Simulation summary

MS-PBEl predicts that the (010) surface of Sn2GeSiO8 [Imm2] (9.7 Å film) has an ionization energy of 7.2 eV. PBEsol predicts that neutral antisite Au on the Zn sublattice (Au_Zn) in Au1 La1 Y1 Zn1 [F-43m, cubic] (32-atom cell, from the pure elements) has a formation energy E_f of -1.1 eV. HSE06 gives the Te3 Ti1 Zr1(010) surface [P2_1/m, monoclinic] (3.8 Å film) an electron affinity χ of 4.5 eV. HISS gives the Cr5 V3(110) surface [P4/mmm, tetragonal] (10.1 Å film) a calculated band gap of 0.0 eV. PET-MAD-S 1.6 (machine-learned potential) predicts that Cu2 Pt3 [R-3m, rhombohedral] has an isotropic shear modulus μ (Hill approximation) of 79.11 GPa, a modulus of elasticity (Hill average) of 211.3 GPa, a C11 of 345.8 GPa, a C12 of 148.6 GPa, a C13 of 153.8 GPa and a C33 of 323.9 GPa. MS0 predicts that As2 Hf1 P2 Zr5 [Cm, monoclinic] has a mean density of states in a window of roughly ±0.4 eV centred on E_F of 0.573 states/eV per atom. HSE06 gives the Cu1 Ga1 Zr1(110) surface [F-43m, cubic] (12.5 Å film) a work function Φ of 3.8 eV. PBEsol gives Co1 Pt2 Rh5 V4 [C2/m, monoclinic] (remark: doubtful: it relaxed to a cell whose proportions differ from the given one's by over 8%) a volume per atom of 13 Å³ per atom. PBEsol gives O5 Sr1 V2 [P2_1/m, monoclinic] a highest spin moment of any atom of 0.680 μ_B. r²SCAN gives the Ba1 Ga1 H1 Sn1(11-20) surface [P3m1, trigonal] (11.3 Å film) an E_surf of 0.7 J/m^2. PBEsol predicts that a (10-10) film of Mo2GaC (about 8 Å thick) has a mean density of states in a window of roughly ±0.2 eV centred on E_F of 0.820 states/eV per atom. r²SCAN predicts that the Au1 Ca1 Sc1 Te3(010) surface [P2_1/m, monoclinic] (10.3 Å film) has an electron affinity χ of 4.2 eV. r2SCAN+D3(BJ) gives a sheet of I2 Sr1 [R-3m, rhombohedral] (3 layers) an electron affinity χ of 2.6 eV. HSE06 predicts that an Au dopant on an Ag site (Au_Ag) in Ag1 Ba2 Zn3 [Fmmm, orthorhombic] (1 in 4) (remark: doubtful: it includes the strain energy of another functional's geometry) has a ΔE_sub of -0.9 eV. r²SCAN predicts that the Sn5 Sr1(010) surface [Immm, orthorhombic] (6.9 Å film) has an E_surf of 0.6 J/m^2. rev-vdW-DF2 gives an Ag dopant on a Cu site (Ag_Cu) in Cu2 S4 Sn1 Zn1 [I-42m, tetragonal] (1 in 10) a calculated energy separation between the highest filled and lowest empty states of 0.000 eV. MACE-MPA-0+D3(BJ) (machine-learned potential) predicts that a neutral Li interstitial in LaHCl2 [P63/mmc] (32-atom cell, from the pure elements) has a formation energy E_f of -0.7 eV. r2SCAN+D3(BJ) gives a sheet of tellurobismuthite (Bi2Te3) (1 layer) a cleavage energy of 0.3 J/m^2. r2SCAN+D3(BJ) gives a sheet of PH4Br [P4/nmm] (1 layer) a conduction-band effective mass of 1.06 m_0. PET-MAD-S 1.6 (machine-learned potential) gives Ta1 V5 W4 [P4/mmm, tetragonal] a volume per atom of 15 Å³ per atom. SevenNet-0 (machine-learned potential) gives a neutral vacant C site (Va_C) (site 4 of 4) in C3 Hf1 Ti5 [C2/m, monoclinic] (36-atom cell, from the pure elements) a formation energy E_f of 2.3 eV. r2SCAN+D3(BJ)-ATM gives a neutral vacant Nb site (Va_Nb) (4-fold site) in Mg1 Nb2 O8 Ti1 [C2, monoclinic] (24-atom cell, from the pure elements) a formation energy E_f of 16.6 eV. r2SCAN+SOC predicts that a Ga dopant on a Rh site (Ga_Rh) in Rh1 Ti2 [I4/mmm, tetragonal] (1 in 9) has a mean density of states in a window of roughly ±0.4 eV centred on E_F of 0.593 states/eV per atom. HSE06 predicts that a neutral O interstitial in HfTaNbC3 [P3m1] (48-atom cell, from the pure elements) (remark: doubtful: it includes the strain energy of another functional's geometry) has a formation energy E_f of 0.8 eV. PBEsol gives the As2 Ta1(010) surface [C2/m, monoclinic] (6.7 Å film) an E_surf of 1.9 J/m^2. LDA gives the ordered Cs0.2Rb0.8Br(001) surface [Immm, orthorhombic] (12.2 Å film) an electron affinity χ of 2.0 eV. rVV10 gives I substituting for S (site 1 of 3) in TiS3 [P21/m] (4.17% I) a calculated energy separation between the highest filled and lowest empty states of 0.000 eV. PBE0@PBE predicts that the Cl3 K2 Rb1(010) surface [Immm, orthorhombic] (9.5 Å film) has a calculated lowest direct bandgap of 6.839 eV. WC gives Al substituting for Cd in Cu2CdO4 [I41/a] (1 in 4) (remark: doubtful: it includes the strain energy of another functional's geometry) a ΔE_sub of -3.5 eV. AM05 predicts that Sr2Te3Se3 [Cm] has a hole effective mass (harmonic mean over directions) of 0.485 m_0 and a SrTe3–SrSe3 mixing energy (P-421m endmembers as reference) of -57.74 meV per atom. r2SCAN+rVV10 predicts that the (001) surface of Ru5Ir6Co [Immm] (17.0 Å film) has a mean density of states in a window of roughly ±0.2 eV centred on E_F of 0.979 states/eV per atom, a degree of spin polarisation around E_F of -11.61 % and a highest spin moment of any atom of 2.019 μ_B. HSE06 gives a Se dopant on a Te site (Se_Te) in Hf5 Te4 [I4/m, tetragonal] (1 in 12) (remark: doubtful: it includes the strain energy of another functional's geometry) a ΔE_sub of -0.6 eV.